Computed values

[Si(C2H5O2)(OH)3] dissolved in water, tetrahedral, singlet, ligand bound by 1 alcohol O, protonated at alcohol O; ligand, in any protonation state: ethylene glycol by B3LYP-D4/C-PCM with 12 explicit outer waters => mean bond length from Si to the ligand's alcohol O 1.645 Å, mean Si–O(hydroxo) distance 1.632 Å, number of H-bonds donated by the solute to the outer waters 3, count of accepted hydrogen bonds from outer-sphere water 4
[SiO(C2H5O2)(OH)2]− in water, tetrahedral, singlet, ligand bound by 1 alcohol O, protonated at alcohol O; ligand, in any protonation state: ethylene glycol by B3LYP-D4/C-PCM with 12 explicit outer waters => mean bond length from Si to the ligand's alcohol O 1.672 Å, average Si–O distance to the oxo ligands 1.589 Å, mean Si–O(hydroxo) distance 1.647 Å, number of H-bonds donated by the solute to the outer waters 2, count of accepted hydrogen bonds from outer-sphere water 7
aqueous [Si(C6H5O7)(OH)3]²⁻ ion, trigonal bipyramidal, singlet, ligand bound by 1 alcohol O and 1 carboxyl O, protonated at carboxyl O; ligand, in any protonation state: citrate by B3LYP-D4/C-PCM with 12 explicit outer waters => mean bond length from Si to the ligand's alcohol O 1.685 Å, d_av(Si–O_carboxyl) 1.907 Å, mean Si–O(hydroxo) distance 1.686 Å, number of H-bonds donated by the solute to the outer waters 3, count of accepted hydrogen bonds from outer-sphere water 9